We ran r²SCAN on calcium zirconium phosphide (CaZrP2) (#166) and found that its a-axis length is 3.859 Å and its lattice parameter c is 19.82 Å.

When Pt2Ni2Cu3Ru intermetallic (#107) is calculated with rVV10, the density of states within about 0.4 eV of the Fermi energy is 1.340 states/eV per atom, the DOS spin polarization near EF is -9.25 % and the highest spin magnetic moment among all atomic sites is 0.219 μ_B.

We ran LDA on a (100)-oriented surface of Cs2ZrCl4Br2 (#12) (d_slab = 12.8 Å) (remark: doubtful: it includes the strain energy of another functional's geometry) and found that its surface energy per unit area is 0.15 J m-2.

We ran EAM (force field) on Ta2MoFe intermetallic (#225) and found that its average volume per atom is 15.4 A^3/atom.

When a substitutional As impurity at the Ge site (As_Ge) (site 4 of 6) in SnGe3Si (#8) (1 out of 18) is calculated with GGA-PBEsol, the energy of substitution is 0.49 eV.

When a (110)-oriented surface of Ba4SrZn5 intermetallic (#123) (d_slab = 11.2 Å) is calculated with r²SCAN, the surface energy per unit area is 0.48 J m-2.

When YCo2In (Pmma) is calculated with GGA-PBEsol, the total magnetic moment per atom is 0.55 μ_B/atom.

We ran DSH on a neutral He interstitial in Na3MoO3F3 (R3) (30-atom cell) and found that its calculated widest DOS gap near the Fermi level EF is 8.440 eV and its calculated occupied-unoccupied gap is 8.440 eV.

When a (101)-oriented surface of Ta4IrCo intermetallic (#124) (d_slab = 3.9 Å) is calculated with r²SCAN, the E_vac − EF is 4.20 eV.

We ran AM05 on a substitutional C impurity at the N site (C_N) (next to 3 Cr and 3 Nb) in chromium niobium molybdenum nitride (Cr2NbMoN4) (#156) (1 out of 16) (remark: doubtful: it includes the strain energy of another functional's geometry) and found that its energy of substitution is 1.59 eV.

When Ge2Sb4Se3Te5 (#160) is calculated with rVV10, the a-axis length is 4.254 Å and the lattice parameter c is 82.01 Å.

When SrCaIrPtSn4 (#38) is calculated with SevenNet-l3i5 (machine-learned potential), the polycrystalline shear wave velocity is 1.314 km s⁻¹ and the Debye temperature from elastic constants is 152.6 K.

When a substitutional Cd impurity at the Ga site (Cd_Ga) (next to 6 Mg and 3 Sc) in MgScGa intermetallic (#157) (1 out of 9) is calculated with r²SCAN, the energy of substitution is 0.73 eV.

When Zr substituting for Ta in Ta3Zn2N (P4132) (1 in 12) is calculated with r²SCAN+SOC, the energy of substitution is -0.20 eV.

We ran r²SCAN on a substitutional Zn impurity at the Sn site (Zn_Sn) in Ti4C2GeSn (#187) (1 out of 4) and found that its energy of substitution is -0.09 eV.

When a two-dimensional crystal of Pb4O2SBr2 (#12) (2 layers thick) is calculated with vdW-DF-cx, the hole effective mass mh* harmonically averaged over directions is 1.086 m0.

We ran r²SCAN on a (11-20)-oriented surface of NiAgCu2 intermetallic (#160) (d_slab = 5.2 Å) and found that its total magnetic moment per atom is 0.15 μ_B/atom.

We ran GGA-PBEsol on a substitutional Li impurity at the Cu site (Li_Cu) (site 1 of 3) in Co7Cu3 intermetallic (#156) (with 8.33% lithium) and found that its density of states within about 0.4 eV of the Fermi energy is 0.834 states/eV per atom, its DOS spin polarization near EF is -46.00 %, its total spin moment ms of the cell is 43.49 μ_B and its highest spin magnetic moment among all atomic sites is 1.665 μ_B.

We ran r²SCAN on PtNiCu6 intermetallic (#12) and found that its density of states within about 0.4 eV of the Fermi energy is 0.493 states/eV per atom.

We ran r²SCAN on a neutral F-site vacancy (V_F) in francium iridium fluoride (Fr3IrF6) (#225) (calculated in a cell of 30 atoms) and found that its average outward movement of the atoms coordinating the defect site is 0.146 Å and its largest displacement of a host atom is 0.595 Å.

When a (10-10)-oriented surface of Ti3Mo3Ge2Si (#189) (d_slab = 18.1 Å) is calculated with LDA, the density of states within about 0.2 eV of the Fermi energy is 0.829 states/eV per atom.

We ran AM05+U on a substitutional vanadium impurity at the Hf site in hafnon (hafnium(IV) silicate) (with 25% vanadium) and found that its total spin moment ms of the cell is 1 μ_B and its highest spin magnetic moment among all atomic sites is 1.105 μ_B.

We ran MACE-MPA-0+D3(BJ) (machine-learned potential) on a neutral native Ge interstitial (Ge_i) in Sr3GeO (#74) (30-site supercell, all Δμ = 0 relative to the elemental phases) and found that its formation enthalpy is 0.92 eV.

When a (11-20)-oriented surface of CuInSn intermetallic (#166) (d_slab = 4.5 Å) is calculated with vdW-DF-cx (remark: doubtful: it includes the strain energy of another functional's geometry), the surface energy per unit area is 0.85 J m-2.